Compound; Symmetry; Method; Result
C20H24N2; P-1; r²SCAN+rVV10 shifted to the HSE06 gap; "n∞ 1.74; high-frequency dielectric constant 3.03; index of refraction n for 589 nm light 1.78; long-wavelength Δn 0.304; refractive-index anisotropy at 589 nm 0.349; Vd 23"
C2H10CrN2O4; P212121; r²SCAN+U+rVV10 shifted to the HSE06 gap; "n∞ 1.75; high-frequency dielectric constant 3.06; index of refraction n for 589 nm light 1.79; long-wavelength Δn 0.015; refractive-index anisotropy at 589 nm 0.015; Vd 25"
Ag3GeF7; Cm; r²SCAN shifted to the HSE06 gap; "n∞ 1.67; high-frequency dielectric constant 2.78; index of refraction n for 589 nm light 1.70; long-wavelength Δn 0.090; refractive-index anisotropy at 589 nm 0.111; Vd 22"
SrMg2BiSb; P3m1; r²SCAN shifted to the HSE06 gap+SOC; "n∞ 3.14; high-frequency dielectric constant 9.86; index of refraction n for 589 nm light 4.06; long-wavelength Δn 0.029; refractive-index anisotropy at 589 nm 0.138; direct absorption onset at α = 1 μm⁻¹ 1.33 eV"
Ba2Ca2BiSbSe; I4mm; r²SCAN+rVV10 shifted to the HSE06 gap; "n∞ 3.02; high-frequency dielectric constant 9.14; index of refraction n for 589 nm light 3.84; long-wavelength Δn 0.167; refractive-index anisotropy at 589 nm 0.066; direct absorption onset at α = 1 μm⁻¹ 1.04 eV"
potassium lithium cerium sulfide K2Li2CeS4; C2/m; r²SCAN shifted to the HSE06 gap; "n∞ 2.15; high-frequency dielectric constant 4.62; index of refraction n for 589 nm light 2.34; long-wavelength Δn 0.139; refractive-index anisotropy at 589 nm 0.230; direct absorption onset at α = 1 μm⁻¹ 2.59 eV"
holmium yttrium nitride HoY4N5; I4/mmm; r²SCAN shifted to the HSE06 gap; "n∞ 2.92; high-frequency dielectric constant 8.50; index of refraction n for 589 nm light 3.01; long-wavelength Δn 0.001; refractive-index anisotropy at 589 nm 0.002; direct absorption onset at α = 1 μm⁻¹ 1.44 eV"
tetragonal Tm2Ge2O7; -; r²SCAN shifted to the HSE06 gap; "n∞ 1.81; high-frequency dielectric constant 3.29; index of refraction n for 589 nm light 1.84; long-wavelength Δn 0.019; refractive-index anisotropy at 589 nm 0.019; Vd 54"
lithium beryllium iodide Li2BeI4; I-42m; r²SCAN+rVV10 shifted to the HSE06 gap; "n∞ 1.87; high-frequency dielectric constant 3.51; index of refraction n for 589 nm light 1.92; long-wavelength Δn 0.015; refractive-index anisotropy at 589 nm 0.015; Vd 28"
GeTe2F12; Pnnm; r²SCAN shifted to the HSE06 gap; "n∞ 1.51; high-frequency dielectric constant 2.28; index of refraction n for 589 nm light 1.53; long-wavelength Δn 0.068; refractive-index anisotropy at 589 nm 0.074; Vd 48"
strontium lead bromide SrPb2Br6; C2/m; r²SCAN shifted to the HSE06 gap+SOC; "n∞ 2.10; high-frequency dielectric constant 4.40; index of refraction n for 589 nm light 2.20; long-wavelength Δn 0.049; refractive-index anisotropy at 589 nm 0.061; Vd 13"
sodium scandium bromide Na3ScBr6; P-31c; r²SCAN+rVV10 shifted to the HSE06 gap; "n∞ 1.77; high-frequency dielectric constant 3.12; index of refraction n for 589 nm light 1.81; long-wavelength Δn 0.013; refractive-index anisotropy at 589 nm 0.015; Vd 26"